First-principles data

compound & space group & method & cell volume per atom [Å³ per atom] \\
\hline
Ta8Cd2C4AsP & Imm2 & PET-MAD-S 1.6 (machine-learned potential) & 14.7 \\